First-principles data

adsorbed CH3CHCH2 on Mo(110) / detailed balance with unit sticking on rev-vdW-DF2 (remark: this method missed its lab check on binding energies) / log10 of the rate constant for desorption in s⁻¹ at 200 °C -0.9 / log10 of the rate constant for desorption in s⁻¹ at 300 °C 2.4 / log10 of the rate constant for desorption in s⁻¹ at 400 °C 4.6
adsorbed H2 on Ir(211) / detailed balance with unit sticking on optB88-vdW//rev-vdW-DF2 (remark: the same calculation in rev-vdW-DF2 missed its lab check on binding energies; some starts fell apart, so it may be short-lived) / log10 of the rate constant for desorption in s⁻¹ at 200 °C 11.4 / log10 of the rate constant for desorption in s⁻¹ at 300 °C 11.4 / log10 of the rate constant for desorption in s⁻¹ at 400 °C 11.4
atomic Cl adsorbed on Si-terminated C49-TiSi2(021) (axes a < c < b) / detailed balance with unit sticking on r2SCAN+rVV10//rev-vdW-DF2 (remark: the same calculation in rev-vdW-DF2 missed its lab check on binding energies) / log10 of the rate constant for desorption in s⁻¹ at 200 °C -26.2 / log10 of the rate constant for desorption in s⁻¹ at 300 °C -19.1 / log10 of the rate constant for desorption in s⁻¹ at 400 °C -14.1
adsorbed SiF2 on Ru(0001) / detailed balance with unit sticking on RPBE//rev-vdW-DF2 (remark: the same calculation in rev-vdW-DF2 missed its lab check on binding energies) / log10 of the rate constant for desorption in s⁻¹ at 200 °C -6.5 / log10 of the rate constant for desorption in s⁻¹ at 300 °C -2.5 / log10 of the rate constant for desorption in s⁻¹ at 400 °C 0.3
CH3CN adsorbed on Si-terminated CoSi2(111) / detailed balance with unit sticking on rev-vdW-DF2 (remark: this method missed its lab check on binding energies) / log10 of the rate constant for desorption in s⁻¹ at 200 °C 4.6 / log10 of the rate constant for desorption in s⁻¹ at 300 °C 6.8 / log10 of the rate constant for desorption in s⁻¹ at 400 °C 8.3
Si2H6/MoSi2(10-11) (hexagonal phase, Si termination) / detailed balance with unit sticking on rev-vdW-DF2 (remark: this method missed its lab check on binding energies) / log10 of the rate constant for desorption in s⁻¹ at 200 °C 11.2 / log10 of the rate constant for desorption in s⁻¹ at 300 °C 11.7 / log10 of the rate constant for desorption in s⁻¹ at 400 °C 12.1
C2H6 adsorbed on Al/Ni-terminated NiAl(110) / detailed balance with unit sticking on rev-vdW-DF2 (remark: this method missed its lab check on binding energies) / log10 of the rate constant for desorption in s⁻¹ at 200 °C 12.1 / log10 of the rate constant for desorption in s⁻¹ at 300 °C 12.3 / log10 of the rate constant for desorption in s⁻¹ at 400 °C 12.4
BHF2 adsorbed on W(110) / detailed balance with unit sticking on optB88-vdW//rev-vdW-DF2 (remark: the same calculation in rev-vdW-DF2 missed its lab check on binding energies) / log10 of the rate constant for desorption in s⁻¹ at 200 °C 4.9 / log10 of the rate constant for desorption in s⁻¹ at 300 °C 7.0 / log10 of the rate constant for desorption in s⁻¹ at 400 °C 8.4
HCHO on Si-terminated TaSi2(10-12) / detailed balance with unit sticking on rev-vdW-DF2 (remark: this method missed its lab check on binding energies; the surface itself rearranges) / log10 of the rate constant for desorption in s⁻¹ at 200 °C -2.4 / log10 of the rate constant for desorption in s⁻¹ at 300 °C 1.0 / log10 of the rate constant for desorption in s⁻¹ at 400 °C 3.4
adsorbed Al(CH3)2Br on Al/Sc-terminated Al3Sc(111) / detailed balance with unit sticking on r2SCAN+rVV10//rev-vdW-DF2 (remark: the same calculation in rev-vdW-DF2 missed its lab check on binding energies; some starts fell apart, so it may be short-lived) / log10 of the rate constant for desorption in s⁻¹ at 200 °C 1.8 / log10 of the rate constant for desorption in s⁻¹ at 300 °C 4.5 / log10 of the rate constant for desorption in s⁻¹ at 400 °C 6.4
CH2F2 adsorbed on Rh(111) / detailed balance with unit sticking on rev-vdW-DF2 (remark: this method missed its lab check on binding energies) / log10 of the rate constant for desorption in s⁻¹ at 200 °C 12.9 / log10 of the rate constant for desorption in s⁻¹ at 300 °C 13.1 / log10 of the rate constant for desorption in s⁻¹ at 400 °C 13.2